Computed values

* isolated W adatom on W(110) biaxially stretched by 1.5%: GGA-PBEsol (remark: the same calculation in r2SCAN+rVV10 missed its lab check on metal adatoms) adatom binding energy relative to the free atom (negative = bound) -7.830 eV
* one Mo atom coadsorbed with 0.25 monolayer of O on Ru(0001): r2SCAN+rVV10 (remark: this method missed its lab check on metal adatoms; the adatom is metastable, as it's lower once it enters or rearranges the surface; the slab's magnetism may be an artefact; the added element's arrangement is assumed) adatom binding energy relative to the free atom (negative = bound) -5.187 eV
* one Mo atom coadsorbed with 0.25 monolayer of I on Cu(100): r2SCAN+rVV10 (remark: this method missed its lab check on metal adatoms; the added element's arrangement is assumed) adatom binding energy relative to the free atom (negative = bound) -3.048 eV
* individual iridium atom adsorbed on the (110) surface of molybdenum under an equibiaxial compressive strain of 1.5%: RPBE (remark: the same calculation in r2SCAN+rVV10 missed its lab check on metal adatoms) adatom binding energy relative to the free atom (negative = bound) -6.682 eV
* isolated Cu adatom on Ta(110) whose top layer contains Sb at a fraction of 1/4: RPBE (remark: the same calculation in r2SCAN+rVV10 missed its lab check on metal adatoms; probably depends on the cell's size; the added element's arrangement is assumed) adatom binding energy relative to the free atom (negative = bound) -2.971 eV
* isolated Ni adatom on 2 ML of pseudomorphic Ni on Co(0001): RPBE (remark: the same calculation in r2SCAN+rVV10 missed its lab check on metal adatoms; the added element's arrangement is assumed) adatom binding energy relative to the free atom (negative = bound) -3.180 eV